DFT results

AlI3* → AlI2* + I* step on Al/Ni-terminated NiAl(110) carrying 3.0 preadsorbed N,N'-dimethylacetamidinate (Me-amd) ligands per nm², 1.64 nm² cell, Me-amd: N,N'-dimethylacetamidinate / harmonic transition-state theory on RPBE//rev-vdW-DF2 (remark: a pose with a barely broken bond is lower; an adsorbed state may be short-lived; it may split as it lands; no saddle, as the path falls straight to the products; may be too fast, as any rise to the separated fragments isn't counted; the reactant is unbound in this method, so this means little) / log₁₀ of the forward rate constant kf (s⁻¹) at 200 °C: -20.5 / log₁₀ of the forward rate constant kf (s⁻¹) at 300 °C: -14.9 / log₁₀ of the forward rate constant kf (s⁻¹) at 400 °C: -11.0